Simulation summary

At the PBEsol level, cubic Rb2AgYF6 (Fm-3m, no. 225) shows a ΔE_f of -2.92 eV/atom. According to PET-OMat-S (machine-learned potential), monoclinic RuCo2Ni2 (C2/m, no. 12) has a ΔE_f of 0.10 eV/atom. At the MS0 level, cubic Hf3NbN (Pm-3m, no. 221) shows a ΔE_f of -0.72 eV/atom. At the r2SCAN-L level, hexagonal YPd2Mg3 (P6/mmm, no. 191) shows a ΔE_f of -0.52 eV/atom. At the TM level, orthorhombic B4PBiSb2 (Pmm2, no. 25) (remark: doubtful: it includes the strain energy of another functional's geometry) shows a ΔE_f of 0.41 eV/atom. At the SevenNet-0 (machine-learned potential) level, MgTi3Cu4 (R-3m) shows a ΔE_f of -0.10 eV/atom. According to WC, ScAl6GaP8 (P3m1) (remark: doubtful: it includes the strain energy of another functional's geometry) has a ΔE_f of -0.59 eV/atom. At the PET-MAD-S 1.6 (machine-learned potential) level, trigonal Ag3Ga2 (P-3m1, no. 164) shows a ΔE_f of 0.10 eV/atom. According to r2SCAN, CoPd4In (Cmmm) has a ΔE_f of -0.25 eV/atom. At the SOGGA11 level, tetragonal YPt2Ge2 (P4/nmm, no. 129) shows a ΔE_f of -1.04 eV/atom. At the SCAN+rVV10 level, rhombohedral PbGe3S2Te2 (R-3m, no. 166) (remark: doubtful: it includes the strain energy of another functional's geometry) shows a ΔE_f of -0.21 eV/atom. At the PBEsol level, Ga7As6Sb (R3m) shows a ΔE_f of -0.27 eV/atom. According to rev-vdW-DF2, Ta2NbW5 (Cmmm) (remark: doubtful: it includes the strain energy of another functional's geometry) has a ΔE_f of -0.08 eV/atom. At the PBEsol level, Sn2Mg2SeTe3 (R-3m) shows a ΔE_f of -0.61 eV/atom. At the LDA level, tetragonal Sb3Ga2N5 (I-4m2, no. 119) (remark: doubtful: it includes the strain energy of another functional's geometry) shows a ΔE_f of 0.08 eV/atom. At the r2SCAN level, tetragonal CrRh6Sn (P4/mmm, no. 123) shows a ΔE_f of -0.21 eV/atom. According to r2SCAN, tetragonal Mo2Ru (I4/mmm, no. 139) has a ΔE_f of 0.22 eV/atom. At the PET-OMat-S (machine-learned potential) level, tetragonal PdAu6Sn (I4/mmm, no. 139) shows a ΔE_f of -0.12 eV/atom. According to r2SCAN, Sr2TiIrO6 (C2/m) has a ΔE_f of -2.66 eV/atom. According to PBEsol, monoclinic RbNiSe2 (C2/c, no. 15) has a ΔE_f of -0.56 eV/atom. According to TM, tetragonal ZrAuAg (I4mm, no. 107) has a ΔE_f of -0.32 eV/atom. According to PBEsol, trigonal SrTlO6Cl (P312, no. 149) (remark: doubtful: two programs disagree under PBEsol) has a ΔE_f of -0.58 eV/atom. According to MS2, trigonal SrTlO6I (P312, no. 149) (remark: doubtful: it includes the strain energy of another functional's geometry) has a ΔE_f of -1.05 eV/atom. According to PET-OMAD-S (machine-learned potential), orthorhombic InGa2BP4 (Imm2, no. 44) has a ΔE_f of -0.15 eV/atom. According to r2SCAN, OsInO4 (P21/c) (remark: doubtful: two programs disagree under PBEsol) has a ΔE_f of -1.36 eV/atom. At the LDA level, trigonal Pt2PdFe3 (P3m1, no. 156) (remark: doubtful: it includes the strain energy of another functional's geometry) shows a ΔE_f of 0.08 eV/atom. According to LDA, rhombohedral Hg3ZnSTe3 (R3m, no. 160) has a ΔE_f of -0.24 eV/atom. According to SevenNet-l3i5 (machine-learned potential), trigonal TaW2S2Se4 (P3m1, no. 156) (remark: doubtful: it includes the strain energy of another functional's geometry) has a ΔE_f of -0.72 eV/atom. According to TPSS, tetragonal TiNbSe (P4/nmm, no. 129) (remark: doubtful: it includes the strain energy of another functional's geometry) has a ΔE_f of -0.79 eV/atom. At the LDA level, a 2D form of GeBiSbTe4 (remark: doubtful: it includes the strain energy of another functional's geometry) shows a ΔE_f of -0.07 eV/atom. According to PET-MAD-S 1.6 (machine-learned potential), In3AlN2As2 (Pm) has a ΔE_f of -0.19 eV/atom. According to PBEsol+D3, rhombohedral Rb4CsH5 (R-3m, no. 166) (remark: doubtful: it includes the strain energy of another functional's geometry) has a ΔE_f of -0.34 eV/atom.